When VO (space group Pmmn) (temperature: 300) is calculated with hybrid DFT (HSE06) (remark: without scattering by spins), the lattice contribution to the thermal conductivity at 300 K, maximum over all directions (Boltzmann transport, HSE06) is 64.70 W m⁻¹ K⁻¹, the isotropic average of κl at 300 K in the absence of isotopic disorder (HSE06 Boltzmann transport calculation) is 54.82 W m⁻¹ K⁻¹, the lattice contribution to the a-axis thermal conductivity at 300 K (HSE06 + BTE) is 64.70 W m⁻¹ K⁻¹, the phononic thermal conductivity κph parallel to the crystallographic b axis at 300 K from the BTE at the HSE06 level is 53.35 W m⁻¹ K⁻¹ and the lattice thermal conductivity along the c axis at 300 K (BTE, HSE06) is 46.31 W m⁻¹ K⁻¹. When FeAl3 (space group P42/mnm) is calculated with hybrid DFT (HSE06), the lattice contribution to the thermal conductivity at 300 K, maximum over all directions (Boltzmann transport, HSE06) is 11.06 W m⁻¹ K⁻¹ and the ratio of polycrystalline to single-crystal lattice thermal conductivity for 50 nm grains at 300 K in HSE06 is 52 %. When WO2 (space group P63/mmc) (temperature: 300) is calculated with HSE06+D3, the lattice contribution to the thermal conductivity at 300 K, maximum over all directions (Boltzmann transport, HSE06) is 309.44 W m⁻¹ K⁻¹, the isotropic average of κl at 300 K in the absence of isotopic disorder (HSE06 Boltzmann transport calculation) is 225.45 W m⁻¹ K⁻¹, the fraction of the scattering of heat-carrying phonons arising from four-phonon (4ph) processes in an HSE06 Boltzmann transport calculation at 300 K is 1.6 %, the phonon MFP at 50% of cumulative κL at 300 K from the HSE06 Boltzmann transport equation is 246.9 nm, the lattice contribution to the a-axis thermal conductivity at 300 K (HSE06 + BTE) is 309.44 W m⁻¹ K⁻¹ and the phononic thermal conductivity κph parallel to the crystallographic b axis at 300 K from the BTE at the HSE06 level is 309.44 W m⁻¹ K⁻¹. When Ba3WO6 (space group P21/c) (temperature: 300) is calculated with hybrid DFT (HSE06), the lattice contribution to the thermal conductivity at 300 K, maximum over all directions (Boltzmann transport, HSE06) is 0.86 W m⁻¹ K⁻¹, the isotropic average of κl at 300 K in the absence of isotopic disorder (HSE06 Boltzmann transport calculation) is 0.76 W m⁻¹ K⁻¹, the fraction of the scattering of heat-carrying phonons arising from four-phonon (4ph) processes in an HSE06 Boltzmann transport calculation at 300 K is 14.6 %, the phonon MFP at 50% of cumulative κL at 300 K from the HSE06 Boltzmann transport equation is 1.2 nm, the lattice contribution to the a-axis thermal conductivity at 300 K (HSE06 + BTE) is 0.70 W m⁻¹ K⁻¹ and the phononic thermal conductivity κph parallel to the crystallographic b axis at 300 K from the BTE at the HSE06 level is 0.86 W m⁻¹ K⁻¹. Experiment gives Al2O3 (R-3c) a thermal conductivity of 0.3 W/(cm K) (corundum, in the basal plane, 298 K). When α-Al2O3 (temperature: 300, grain: 20) is calculated with hybrid DFT (HSE06), the lattice contribution to the thermal conductivity at 300 K, maximum over all directions (Boltzmann transport, HSE06) is 38.65 W m⁻¹ K⁻¹, the isotropic average of κl at 300 K in the absence of isotopic disorder (HSE06 Boltzmann transport calculation) is 36.38 W m⁻¹ K⁻¹, the fraction of the scattering of heat-carrying phonons arising from four-phonon (4ph) processes in an HSE06 Boltzmann transport calculation at 300 K is 3.1 %, the phonon MFP at 50% of cumulative κL at 300 K from the HSE06 Boltzmann transport equation is 50.8 nm, the lattice contribution to the a-axis thermal conductivity at 300 K (HSE06 + BTE) is 35.16 W m⁻¹ K⁻¹ and the phononic thermal conductivity κph parallel to the crystallographic b axis at 300 K from the BTE at the HSE06 level is 35.16 W m⁻¹ K⁻¹. When Sc2Al4WO12 (space group R-3) (temperature: 300) is calculated with hybrid DFT (HSE06), the lattice contribution to the thermal conductivity at 300 K, maximum over all directions (Boltzmann transport, HSE06) is 10.74 W m⁻¹ K⁻¹, the isotropic average of κl at 300 K in the absence of isotopic disorder (HSE06 Boltzmann transport calculation) is 10.59 W m⁻¹ K⁻¹, the fraction of the scattering of heat-carrying phonons arising from four-phonon (4ph) processes in an HSE06 Boltzmann transport calculation at 300 K is 2.1 %, the phonon MFP at 50% of cumulative κL at 300 K from the HSE06 Boltzmann transport equation is 73.1 nm, the lattice contribution to the a-axis thermal conductivity at 300 K (HSE06 + BTE) is 10.47 W m⁻¹ K⁻¹ and the phononic thermal conductivity κph parallel to the crystallographic b axis at 300 K from the BTE at the HSE06 level is 10.47 W m⁻¹ K⁻¹. When double perovskite Ba2InTaO6 (temperature: 300) is calculated with hybrid DFT (HSE06), the lattice contribution to the thermal conductivity at 300 K, maximum over all directions (Boltzmann transport, HSE06) is 5.80 W m⁻¹ K⁻¹, the isotropic average of κl at 300 K in the absence of isotopic disorder (HSE06 Boltzmann transport calculation) is 5.81 W m⁻¹ K⁻¹, the fraction of the scattering of heat-carrying phonons arising from four-phonon (4ph) processes in an HSE06 Boltzmann transport calculation at 300 K is 18.9 %, the phonon MFP at 50% of cumulative κL at 300 K from the HSE06 Boltzmann transport equation is 8.5 nm, the lattice contribution to the a-axis thermal conductivity at 300 K (HSE06 + BTE) is 5.80 W m⁻¹ K⁻¹ and the phononic thermal conductivity κph parallel to the crystallographic b axis at 300 K from the BTE at the HSE06 level is 5.80 W m⁻¹ K⁻¹. When CuBeO2 (space group P42/mmc) (temperature: 300) is calculated with hybrid DFT (HSE06) (remark: without scattering by spins), the lattice contribution to the thermal conductivity at 300 K, maximum over all directions (Boltzmann transport, HSE06) is 84.75 W m⁻¹ K⁻¹, the isotropic average of κl at 300 K in the absence of isotopic disorder (HSE06 Boltzmann transport calculation) is 74.51 W m⁻¹ K⁻¹, the lattice contribution to the a-axis thermal conductivity at 300 K (HSE06 + BTE) is 84.75 W m⁻¹ K⁻¹, the phononic thermal conductivity κph parallel to the crystallographic b axis at 300 K from the BTE at the HSE06 level is 84.75 W m⁻¹ K⁻¹ and the lattice thermal conductivity along the c axis at 300 K (BTE, HSE06) is 43.13 W m⁻¹ K⁻¹. We ran hybrid DFT (HSE06) on ZrTiRu3RhAlSi (space group R3m) (temperature: 300) and found that its lattice contribution to the thermal conductivity at 300 K, maximum over all directions (Boltzmann transport, HSE06) is 18.77 W m⁻¹ K⁻¹, its isotropic average of κl at 300 K in the absence of isotopic disorder (HSE06 Boltzmann transport calculation) is 20.06 W m⁻¹ K⁻¹, its fraction of the scattering of heat-carrying phonons arising from four-phonon (4ph) processes in an HSE06 Boltzmann transport calculation at 300 K is 3.0 %, its phonon MFP at 50% of cumulative κL at 300 K from the HSE06 Boltzmann transport equation is 40.2 nm, its lattice contribution to the a-axis thermal conductivity at 300 K (HSE06 + BTE) is 18.07 W m⁻¹ K⁻¹ and its phononic thermal conductivity κph parallel to the crystallographic b axis at 300 K from the BTE at the HSE06 level is 18.07 W m⁻¹ K⁻¹. We ran hybrid DFT (HSE06) on Ba2YAlO5 (space group P21/c) (temperature: 300) and found that its lattice contribution to the thermal conductivity at 300 K, maximum over all directions (Boltzmann transport, HSE06) is 2.21 W m⁻¹ K⁻¹, its isotropic average of κl at 300 K in the absence of isotopic disorder (HSE06 Boltzmann transport calculation) is 1.88 W m⁻¹ K⁻¹, its fraction of the scattering of heat-carrying phonons arising from four-phonon (4ph) processes in an HSE06 Boltzmann transport calculation at 300 K is 12.6 %, its phonon MFP at 50% of cumulative κL at 300 K from the HSE06 Boltzmann transport equation is 20.7 nm, its lattice contribution to the a-axis thermal conductivity at 300 K (HSE06 + BTE) is 1.73 W m⁻¹ K⁻¹ and its phononic thermal conductivity κph parallel to the crystallographic b axis at 300 K from the BTE at the HSE06 level is 2.21 W m⁻¹ K⁻¹. When ZnAl2SiAs4 (space group I-42m) (temperature: 300) is calculated with hybrid DFT (HSE06), the lattice contribution to the thermal conductivity at 300 K, maximum over all directions (Boltzmann transport, HSE06) is 30.13 W m⁻¹ K⁻¹, the isotropic average of κl at 300 K in the absence of isotopic disorder (HSE06 Boltzmann transport calculation) is 31.13 W m⁻¹ K⁻¹, the fraction of the scattering of heat-carrying phonons arising from four-phonon (4ph) processes in an HSE06 Boltzmann transport calculation at 300 K is 10.0 %, the phonon MFP at 50% of cumulative κL at 300 K from the HSE06 Boltzmann transport equation is 370.6 nm, the lattice contribution to the a-axis thermal conductivity at 300 K (HSE06 + BTE) is 29.98 W m⁻¹ K⁻¹ and the phononic thermal conductivity κph parallel to the crystallographic b axis at 300 K from the BTE at the HSE06 level is 29.98 W m⁻¹ K⁻¹. We ran hybrid DFT (HSE06) on LiSi3As3 (space group C2/m) (temperature: 300) and found that its lattice contribution to the thermal conductivity at 300 K, maximum over all directions (Boltzmann transport, HSE06) is 18.73 W m⁻¹ K⁻¹, its isotropic average of κl at 300 K in the absence of isotopic disorder (HSE06 Boltzmann transport calculation) is 9.16 W m⁻¹ K⁻¹, its fraction of the scattering of heat-carrying phonons arising from four-phonon (4ph) processes in an HSE06 Boltzmann transport calculation at 300 K is 16.9 %, its phonon MFP at 50% of cumulative κL at 300 K from the HSE06 Boltzmann transport equation is 103.0 nm, its lattice contribution to the a-axis thermal conductivity at 300 K (HSE06 + BTE) is 3.20 W m⁻¹ K⁻¹ and its phononic thermal conductivity κph parallel to the crystallographic b axis at 300 K from the BTE at the HSE06 level is 18.73 W m⁻¹ K⁻¹. We ran hybrid DFT (HSE06) on A-site-ordered spinel CuInCr4S8 (temperature: 300) (remark: without scattering by spins) and found that its lattice contribution to the thermal conductivity at 300 K, maximum over all directions (Boltzmann transport, HSE06) is 12.18 W m⁻¹ K⁻¹, its isotropic average of κl at 300 K in the absence of isotopic disorder (HSE06 Boltzmann transport calculation) is 12.25 W m⁻¹ K⁻¹, its lattice contribution to the a-axis thermal conductivity at 300 K (HSE06 + BTE) is 12.18 W m⁻¹ K⁻¹, its phononic thermal conductivity κph parallel to the crystallographic b axis at 300 K from the BTE at the HSE06 level is 12.18 W m⁻¹ K⁻¹ and its lattice thermal conductivity along the c axis at 300 K (BTE, HSE06) is 12.18 W m⁻¹ K⁻¹. We ran hybrid DFT (HSE06) on GaSbO4 (space group Cmmm) (temperature: 300) and found that its lattice contribution to the thermal conductivity at 300 K, maximum over all directions (Boltzmann transport, HSE06) is 44.80 W m⁻¹ K⁻¹, its isotropic average of κl at 300 K in the absence of isotopic disorder (HSE06 Boltzmann transport calculation) is 33.22 W m⁻¹ K⁻¹, its fraction of the scattering of heat-carrying phonons arising from four-phonon (4ph) processes in an HSE06 Boltzmann transport calculation at 300 K is 4.9 %, its phonon MFP at 50% of cumulative κL at 300 K from the HSE06 Boltzmann transport equation is 60.8 nm, its lattice contribution to the a-axis thermal conductivity at 300 K (HSE06 + BTE) is 17.78 W m⁻¹ K⁻¹ and its phononic thermal conductivity κph parallel to the crystallographic b axis at 300 K from the BTE at the HSE06 level is 35.85 W m⁻¹ K⁻¹. Measurements on AlN (2H, P63mc) find a thermal conductivity of 2.85 W/(cm K). We ran hybrid DFT (HSE06) on 3C-AlN (temperature: 300) and found that its lattice contribution to the thermal conductivity at 300 K, maximum over all directions (Boltzmann transport, HSE06) is 313.65 W m⁻¹ K⁻¹, its isotropic average of κl at 300 K in the absence of isotopic disorder (HSE06 Boltzmann transport calculation) is 313.97 W m⁻¹ K⁻¹, its fraction of the scattering of heat-carrying phonons arising from four-phonon (4ph) processes in an HSE06 Boltzmann transport calculation at 300 K is 2.0 %, its phonon MFP at 50% of cumulative κL at 300 K from the HSE06 Boltzmann transport equation is 168.3 nm, its lattice contribution to the a-axis thermal conductivity at 300 K (HSE06 + BTE) is 313.65 W m⁻¹ K⁻¹ and its phononic thermal conductivity κph parallel to the crystallographic b axis at 300 K from the BTE at the HSE06 level is 313.65 W m⁻¹ K⁻¹. We ran hybrid DFT (HSE06) on Sc4C3 (space group I-43d) and found that its lattice contribution to the thermal conductivity at 300 K, maximum over all directions (Boltzmann transport, HSE06) is 11.79 W m⁻¹ K⁻¹.